Simulation summary

crystal  system  functional  remark  coating-induced spin moment change of the ferromagnetic slab [μB per molecule]
unmodified cobalt (0001)  ordered monolayer of the sulfonic acid C12H26O3S (R-SO3H → RSO3* + ½ H2, R = dodecyl), surface density 4.76 molecules per nm², 1 in each cell  optB88-vdW on rev-vdW-DF2 geometries  not checked against measurements; uncertain by about 0.2 μB  0.0